DFT results

Compound, Symmetry, System, measured, Functional, Formation enthalpy [eV per atom]
Lu6Hf3N10, Cmc21, -, -, r2SCAN, -1.99
BaNd₂O₇Sc₂, P4₂/mnm, -, -, r2SCAN, -3.66
Ba₈O₈₇P₁₆PoTa₁₆, C2, -, -, r2SCAN, -2.90
ordered Mg₀.₂Zn₀.₈Te, P3m1, -, -, r2SCAN+rVV10, -0.62
Cl₅RbZr₄, P2₁/m, -, -, r2SCAN+rVV10, -1.69
Ca2N3, C2/m, no spin, -, r2SCAN, -0.65
C₇Ca₃Hf₇O₃, P4/mmm, -, -, r2SCAN, -1.67
B2 ClTl, -, -, formation enthalpy = -204.1 kJ/mol (298 K), r2SCAN+rVV10, -1.21
BiCuO₂, P2₁/m, -, -, r2SCAN, -0.97
HgP₂, P6₃/mmc, -, -, vdW-DF-cx, 0.03
As₈O₃₅Sr₂₀, P1, -, -, HSEsol, -2.47
OsPdRe₂Ti₄, P4/mmm, -, -, r2SCAN, -0.58
GdBi23Se30S6, Cm, -, -, r2SCAN+rVV10, -0.43
BiSe₂, C2/m, -, -, optB86b-vdW, -0.30
Ni₅O₇Si, R3m, -, -, r2SCAN+U, -1.65
Bi₂Fe₄O₉, Pbam, -, -, r2SCAN, -1.55